First-principles data

## iridium (111) surface with adsorbed SiCl, 1.03 nm² cell
RPBE//rev-vdW-DF2 results
coverage-dependent average formation energy per adsorbate, θ = 1.0 nm⁻², relative to SiH4, HCl and H2 in the gas phase: -2.50 eV
coverage-dependent average formation energy per adsorbate, θ = 1.9 nm⁻², relative to SiH4, HCl and H2 in the gas phase: -2.46 eV
coverage-dependent average formation energy per adsorbate, θ = 2.9 nm⁻², relative to SiH4, HCl and H2 in the gas phase: -2.42 eV
coverage-dependent average formation energy per adsorbate, θ = 3.9 nm⁻², relative to SiH4, HCl and H2 in the gas phase: -2.37 eV
coverage-dependent average formation energy per adsorbate, θ = 4.8 nm⁻², relative to SiH4, HCl and H2 in the gas phase: -2.33 eV
coverage-dependent average formation energy per adsorbate, θ = 6.8 nm⁻², relative to SiH4, HCl and H2 in the gas phase: -2.19 eV

## NH2/NH-terminated β-Si3N4(0001) (6.0 NH2 nm⁻², 6.0 NH nm⁻²), reaction N-H* + Ru(EtCp)2 → N-Ru(EtCp)* + EtCpH (first ligand exchange), 1.50 nm² cell
r²SCAN+rVV10 results
TS distance between the H and C atoms that become bonded: 1.33 Å
TS distance between the Ru and N atoms that become bonded: 2.21 Å
TS bond length of the N–H bond that is cleaved: 1.42 Å
length of the shortest of 5 scissile Ru–C bonds in the TS geometry: 2.15 Å
length of the longest of 5 scissile Ru–C bonds in the TS geometry: 2.95 Å
lower limit of the transition-state imaginary frequency: 1176 1/cm

## Sn(NMe2)4 adsorbed on bare W(110), coverage 0.88 per nm², intact
vdW-DF2 results
remark: the same calculation in r2SCAN+rVV10 missed its lab check; at best metastable, as a reacted form is lower in r2SCAN+rVV10
E_ad (negative values indicate attraction to the surface): -1.91 eV

## reaction Sc(CH3NC(CH3)NCH2)* → Sc* + CH3NC(CH3)NCH2* on Al/Sc-terminated Al3Sc(111) precovered with 12.1 N per nm², 1.16 nm² cell
optB88-vdW//rev-vdW-DF2 results
remark: the same calculation in rev-vdW-DF2 missed its lab check on clean surfaces' barriers; the surface itself rearranges; the layer rearranges into a lower form than its reference; the layer has a lower arrangement that the search missed; counts from the reactant's rearranged layer; the top may be too high, as its layer is in a higher form than the reactant's; may include a further rebuilding of the surface; only an estimate, as no saddle converged
E_TS − E_IS, with the adsorbed reactant as initial state: 1.76 eV

## bare, unpassivated (110) RuAl, surface Al atom (bonded to 6 Ru and 3 Al, and to F of the adsorbate; level with the adsorbate-free surface's top heavy atom; one of 3 alike) beside reacted SF4 (split into FS (on Ru), F (on Al) and 2 × F (on Al and Ru)), coverage 1.00 per nm²
PBEsol ΔSCF on r²SCAN+rVV10 geometries results
remark: its lab check passed, but had no case like this; its calibration, in a metal, may not carry over; other products may be lower
Al 2p3/2 core-level binding energy relative to E_F (calibrated against one experimental peak): 72.58 eV

## monoclinic hafnium(IV) oxide (P21/c, no. 14), Ru substitutional on Hf (Ru_{Hf}), charge +2, spin 1, about C1 symmetry, nucleus: Ru with 7 O at 1.85 to 2.13 Å, part of the defect and with the most spin
PBEsol on HSE06 geometries results
remark: not checked against measurements
¹⁰¹Ru nuclear quadrupole coupling constant e²qQ/h: 106 MHz

## fluorine incorporated in place of oxygen in an amorphous oxide of In, Ga and Zn in the atomic ratio 5:1:6, at an O site originally bonded to In at 2.14 Å, In at 2.20 Å, In at 2.21 Å, Fermi level at the conduction band minimum, against ½F2 and ½O2
DD-PBE0 results
remark: a learned potential made the glass; not checked against measurements; one site in one model
energy of formation for charge state +1: -1.38 eV

## a proton bound to O at the 180° domain wall on (010) in polar orthorhombic (Pca21) Hf0.5Zr0.5O2, with the tetragonal pattern reversed and the polar layers in register, which is locally Pbca, cations ordered in planes that alternate along c, charge +1, defect at (0.25, 0.75, 0.25) of the non-polar parent's cell, 3-fold O site, one defect per 53 Å² of wall
HSE06 on r²SCAN+rVV10 geometries results
remark: not checked against measurements; uncorrected for its images' field, which can attract the wall
binding energy between defect and domain wall, E_b > 0 for attraction: 0.018 eV
magnitude of the defect energy difference between the two domains: 0.002 eV

## InGaZnO4 in the amorphous phase, Zn atom (bonded to 4 O; 2.42 Å from the defect) at interstitial H (charge +1; as a hydroxyl; nearest metals Zn at 2.4 Å, Ga at 2.5 Å, In at 2.8 Å, In at 2.9 Å and Zn at 2.9 Å)
LAK on r²SCAN geometries results
remark: such values missed their lab check; a learned potential made the glass; includes a lasting rearrangement of the glass
C_Q(⁶⁷Zn): 19.1 MHz

## reaction Ru(EtCp)(dmpd)* → Ru(cyclo[C(CHCH3)CHCHCHCH])(dmpd)* + H* on Ru(0001) precovered with 1.3 dmpd per nm², 1.59 nm² cell, dmpd: 2,4-dimethylpentadienyl
r²SCAN+rVV10//rev-vdW-DF2 results
remark: the same calculation in rev-vdW-DF2 missed its lab check on clean surfaces' barriers; it binds differently on the clean surface
change in apparent activation energy relative to the clean surface, both measured from the gas phase: 0.61 eV

## Ge-doped Pca21 ZrO2, 6.25% of cation sites, with (010)-layered dopants occupying adjacent cation planes in sequence, stress-free, Zr30Ge2O64 cell
r²SCAN+rVV10 results
mean Z* of Ge: 4.28 e
mean Z* of Zr: 5.37 e
mean Z* of O: -2.65 e

## the reaction RhCp(CO)2(g) + 23/12 O2(g) → Rh(s) + 2/3 CpH(g) + 5/3 CO2(g) + 2 CO(g) + 1/2 H2O(g)
rev-vdW-DF2 results
remark: this method missed its lab check, putting depositions too far uphill
reaction energy (electronic): -6.64 eV
Gibbs free energy of reaction at 200 °C and 1 bar partial pressure of each gas: -7.93 eV
Gibbs free energy of reaction at 300 °C and 1 bar partial pressure of each gas: -8.19 eV
Gibbs free energy of reaction at 400 °C and 1 bar partial pressure of each gas: -8.44 eV

## h-BN-like AlN with 12.5% Sc substitution on the cation sublattice, layers constrained to be planar, stress-free, one quasi-random Al42Sc6N48 cell
DFT (PBEsol) results
a-axis lattice constant: 3.354 Å
unit-cell parameter c: 4.183 Å

## gallium–iodine neutral-atom pair in isolation, lowest electronic state found, spin-unrestricted
scalar-relativistic LDA results
remark: unlike r2SCAN's
net unpaired electron count at an internuclear distance of 0.6 Å: 2

## gas-phase negative ion formation via e⁻ + CF3Br → CF2Br + F⁻
B2GP-PLYP-D3(BJ)//ωB97X-D3(BJ) results
remark: not checked against measurements
thermodynamic threshold energy at 0 K: 1.73 eV

## tetragonal zirconium trialuminide, r2SCAN structure
LAK results
Sharvin conductance per unit area through the (001) plane: 0.296 ×10¹⁵ S/m²
Sharvin conductance per unit area through the (100) plane: 0.432 ×10¹⁵ S/m²
Sharvin conductance per unit area through the (110) plane: 0.430 ×10¹⁵ S/m²
Sharvin conductance per unit area through the (101) plane: 0.429 ×10¹⁵ S/m²
Sharvin conductance per unit area through the (111) plane: 0.427 ×10¹⁵ S/m²

## ZrCl2⁻ + NH2 channel of dissociative attachment to ZrCl2(NH2) in the gas phase
CCSD(T)//ωB97X-D3(BJ) results
remark: not checked against measurements
thermodynamic threshold energy at 0 K: 3.02 eV

## an adlayer of Cp on Ni/Si-terminated NiSi(111), 1.54 nm² cell
RPBE//rev-vdW-DF2 results
remark: not checked against measurements; the surface itself rearranges; lies above a mixture of thinner and denser layers in rev-vdW-DF2
mean energy of formation per adsorbate from CH4(g) and H2(g) at 3.2 per nm²: 6.51 eV

## reaction RuO(g) + e⁻ → Ru⁺(g) + O⁻(g) + e⁻
ωB97M-V//ωB97X-D3(BJ) results
remark: not checked against measurements; unsure, as CCSD(T) disagrees; includes a large, rough spin-orbit shift; an atom's spin-orbit lowering may be too small
thermodynamic threshold energy at 0 K: 10.07 eV

## HCl adsorbed on amorphous Al2O3 with 7.2 OH per nm², coverage 0.90 per nm², intact
HSE06-D3//r²SCAN+rVV10 results
remark: not checked against measurements; one small patch, and a learned potential made the glass; the surface is metastable, as it has a lower form; at best metastable, as a reacted form is lower in r2SCAN+rVV10
E_ad (negative values indicate attraction to the surface): -0.53 eV

## Si(100)-(2×1), with one H on each dimer atom, etch step (*Ge)2(*GeH)SiF + HF(g) + H2O(g) → (*Ge)2SiF2 + *GeH2 + H2O(g) (HF breaking the Si-Ge dimer bond, with H2O as the proton's relay; Ge in place of three of the site's Si neighbours), 1.18 nm² cell
ωB97M-V//r²SCAN+rVV10 results
remark: not checked against measurements
co-adsorption energy of both molecules before reaction (negative if bound): -0.76 eV
overall reaction energy, separated reactants to separated products: -1.48 eV
E(adsorbed products) − E(separated reactants): -1.72 eV
desorption energy of the product molecule: 0.24 eV

## amorphous Ga-Zn oxide (Ga:Zn = 5:1), O atom (neighbours Ga at 1.84 Å (which has 3 O), Ga at 1.87 Å (4 O), Zn at 2.20 Å (5 O), Zn at 2.23 Å (5 O); 2.95 Å from the defect) at an O vacancy (charge +1; the missing O was bonded to 3 Ga; nearest metals Ga at 1.7 Å, Ga at 1.9 Å, Ga at 2.1 Å, Ga at 2.8 Å and Zn at 3.1 Å)
LAK on r²SCAN geometries results
remark: not checked against measurements; a learned potential made the glass; this form is never the stable one in HSE06
A_iso(¹⁷O): -38.7 MHz
principal ¹⁷O HFCC (smallest in magnitude): -27.3 MHz
¹⁷O hyperfine principal value (intermediate in magnitude): -27.6 MHz
largest-magnitude principal value of the ¹⁷O hyperfine tensor: -61.3 MHz

## polar orthorhombic (Pca21) HfO2 with Ce on 6.25% of the cation sites, clamped to the polar phase's (001) plane at -3% biaxial strain, in its own lowest orientation, one quasi-random Hf30Ce2O64 cell
HSE06 on r²SCAN+rVV10 geometries results
remark: not checked against measurements
total energy difference with respect to the Pca2_1 ferroelectric film: -72.9 meV per formula unit

## slab model of the monoclinic ZrO2 (110) surface (P21/c, free-standing, 8 cation layers), with 4 H2O taken up on each face per 39 Å² cell
one-shot HSE06 on r²SCAN+rVV10 orbitals and geometries results
remark: not checked against measurements; some molecules are loosely bound and turn easily; sensitive to the arrangement of H
ionization energy shift with respect to the bare film (referenced to the bulk band edge, average of both faces): 0.72 eV